{"formula": "Sr2SnTe3", "sg": "Immm", "xc": "r2SCAN", "mean electron effective mass [electron masses]": 0.15}
{"formula": "hexagonal In1 Ni3 Sn2", "sg": "P6/mmm", "xc": "SG4", "density of states within about 0.2 eV of the Fermi level [states/eV per atom]": 0.372, "shear modulus (Hill average) [GPa]": 59.54, "Young's modulus (Hill average) [GPa]": 154.7, "elastic constant C11 [GPa]": 204.3, "elastic constant C12 [GPa]": 101.6, "elastic constant C13 [GPa]": 73.31}
{"formula": "trigonal K3 O9 P1 Ta2", "sg": "P-3m1", "xc": "PBEsol", "static dielectric constant": 49.2}
{"formula": "rhombohedral Ge2 Pb3 S3 Se2", "sg": "R3m", "xc": "PET-MAD-S 1.6 (machine-learned potential)", "volume [Å³ per atom]": 25.3}
{"formula": "trigonal ordered Al0.25Ga0.75P", "sg": "P3m1", "xc": "HSE06", "lowest optical phonon at the zone centre (negative if imaginary) [cm⁻¹]": 67.92}
{"formula": "rhombohedral S1 Sb1 Zr2", "sg": "R3m", "xc": "PBEsol", "formation energy [eV per atom]": -1.22}
{"formula": "rhombohedral Ba4 Mg1 Te5", "sg": "R-3m", "xc": "DSH", "theoretical smallest direct gap [eV]": 3.033}
{"formula": "tetragonal Ag1 H3 K1", "sg": "I4/mmm", "xc": "HSE06", "formation energy [eV per atom]": 0.02}
{"formula": "monoclinic Ag2 Ge1 Mg1 Se2 Te2", "sg": "C2", "xc": "r2SCAN", "density [g/cm³]": 5.232, "mean distance to the nearest neighbour [Å]": 2.540, "lattice constant a [Å]": 13.79, "lattice constant b [Å]": 6.093, "lattice constant c [Å]": 6.065, "β of the conventional cell [°]": 115.3}
{"formula": "tetragonal Cd1 Ga1 Pt2", "sg": "P4/mmm", "xc": "LDA", "volume [Å³ per atom]": 15.2}
{"formula": "trigonal O6 Sn1 Ti2", "sg": "P-31m", "xc": "WC", "formation energy [eV per atom]": -2.64}
{"formula": "Ag2CdGeS4", "sg": "I-42m", "case": "on the lattice of Ag2CdSnS4", "xc": "LDA", "remark": "without LO-TO splitting", "highest zone-center phonon frequency [cm⁻¹]": 335}
{"formula": "VRuSb", "sg": "F-43m", "case": "on the lattice of VFeSb", "xc": "r2SCAN", "theoretical band gap [eV]": 0.35}
{"formula": "tetragonal Cu1 In1 Mg1 Ti1", "sg": "P4mm", "xc": "LAK", "density of states within about 0.2 eV of the Fermi level [states/eV per atom]": 0.700, "mean Fermi velocity [10⁵ m/s]": 3.045}
{"formula": "tetragonal Al1 As1 In2 P2", "sg": "I-4m2", "case": "biaxial ε∥ = -1.6%, (001) plane", "xc": "rSCAN", "theoretical band gap [eV]": 1.34}
{"formula": "monoclinic C1 Ge1 Si3 Sn5", "sg": "Cm", "case": "biaxial ε∥ = -4.5%, (001) plane", "xc": "HSE06", "theoretical band gap [eV]": 0.00}
{"formula": "orthorhombic Au1 Ca2 Zn2", "sg": "Immm", "xc": "r²SCAN+SOC", "formation energy [eV per atom]": -0.50}
{"formula": "Ti4CSb2N", "sg": "P-3m1", "xc": "r²SCAN+SOC", "density of states within about 0.2 eV of the Fermi level [states/eV per atom]": 0.563}
{"formula": "RuCo2Ag", "sg": "P3m1", "case": "at 3 GPa", "xc": "r2SCAN", "remark": "without LO-TO splitting", "highest zone-center phonon frequency [cm⁻¹]": 309}
{"formula": "tetragonal As4 Ga1 In4 N1", "sg": "I-4", "xc": "PET-OMAD-S (machine-learned potential)", "lowest optical phonon at the zone centre (negative if imaginary) [cm⁻¹]": 56.74}
{"formula": "Ti3SeO5", "sg": "P31m", "xc": "HSE06+D3", "theoretical smallest direct gap [eV]": 3.149}
{"formula": "cubic ordered Ba0.75Ca0.25", "sg": "Fm-3m", "xc": "MACE-MPA-0 (machine-learned potential)", "volume [Å³ per atom]": 57.3}
{"formula": "monoclinic Ba1 O8 P2 Si1", "sg": "C2/m", "case": "external pressure of 6 GPa", "xc": "PBEsol", "static dielectric constant": 7.9}
{"formula": "SnZnSe2", "sg": "R3m", "xc": "PBEsol on HSE06 bands+SOC", "electron mobility at 300 K (mean over directions) [cm²/(V s)]": 537.7, "electron mobility at 300 K (in the basal plane) [cm²/(V s)]": 515.8, "electron mobility at 300 K (along c) [cm²/(V s)]": 581.6, "hole mobility at 300 K (mean over directions) [cm²/(V s)]": 124.6, "hole mobility at 300 K (in the basal plane) [cm²/(V s)]": 69.28, "hole mobility at 300 K (along c) [cm²/(V s)]": 235.3}